DFT results

crystal	case	theory	remark	result
oxidative addition reaction RhCl₃ + CH₃CH₂I → Rh(C₂H₅)Cl₃I in the gas phase	-	ωB97X-D3(BJ)	-	C-I distance (reacting bond in the second reactant) 2.13 Å; C-I Mayer bond order (reacting bond in the second reactant) 1.03; Hirshfeld charge on the C at the reaction site in the second reactant -0.08 e
the gas-phase oxidative addition Pt(CH3)2(CO) + CH3CH2I → Pt(C2H5)(CH3)2I(CO)	-	ωB97X-D3(BJ)	the path may end in a higher isomer of the product	C-I distance (broken bond, in the product) 4.23 Å; C-I Mayer bond order (broken bond, in the product) 0.05; Pt-C distance (new bond in the product) 2.06 Å; Pt-C Mayer bond order (new bond in the product) 0.85; Pt-I distance (new bond in the product) 2.64 Å; Pt-I Mayer bond order (new bond in the product) 0.71
transition state of the gas-phase oxidative addition Rh(Me-amd)(CO)2 + CH3CH2I → Rh(Me-amd)(C2H5)I(CO)2	singlet path; Me-amd: N,N'-dimethylacetamidinate	ωB97X-D3(BJ)	-	C-I distance (breaking bond) 2.55 Å; C-I Mayer bond order (breaking bond) 0.61; Rh-C distance (forming bond) 2.64 Å; Rh-C Mayer bond order (forming bond) 0.32; Rh-I distance (forming bond) 2.74 Å; Rh-I Mayer bond order (forming bond) 0.61
gas-phase oxidative addition NbCp(CO)3 + CH3CH2I → Nb(C2H5)CpI(CO)3	-	ωB97X-D3(BJ)	-	C-I distance (broken bond, in the product) 3.38 Å; C-I Mayer bond order (broken bond, in the product) 0.00; Nb-C distance (new bond in the product) 2.37 Å; Nb-C Mayer bond order (new bond in the product) 0.92; Nb-I distance (new bond in the product) 2.84 Å; Nb-I Mayer bond order (new bond in the product) 0.98
gas-phase oxidative addition of CH<sub>3</sub>CH<sub>2</sub>I to the N,N'-dimethylacetamidinate complex Rh(Me-amd)(CO), forming Rh(Me-amd)(C<sub>2</sub>H<sub>5</sub>)I(CO)	Me-amd: N,N'-dimethylacetamidinate	ωB97X-D3(BJ)	-	C-I distance (broken bond, in the product) 3.50 Å; C-I Mayer bond order (broken bond, in the product) 0.00; Rh-C distance (new bond in the product) 2.04 Å; Rh-C Mayer bond order (new bond in the product) 1.08; Rh-I distance (new bond in the product) 2.59 Å; Rh-I Mayer bond order (new bond in the product) 0.92